DFT results

According to r2SCAN meta-GGA, Ba3InCl3F6 (space group P63/m) has an electron DOS effective mass of 0.80 m_e, an effective density of states for electrons at T = 300 K of 1.8e+19 cm⁻³, an E_CB2 − E_CB1 of 0.45 eV, a hole effective mass of 2.3 m_e, a density of states effective mass of holes of 4.4 m_e and a hole effective density of states (Nv) at 300 K of 2.3e+20 cm⁻³.